Simulation summary

hexagonal IrCa [P63/mmc, hexagonal]; DFT (r2SCAN); average Bader charge of Ca: 1.38 e; average Bader charge of Ir: -1.38 e
Ba2NbWN5 [Cmc21]; DFT (r2SCAN); average Bader charge of Ba: 1.48 e; average Bader charge of Nb: 2.26 e; average Bader charge of W: 2.36 e; average Bader charge of N: -1.52 e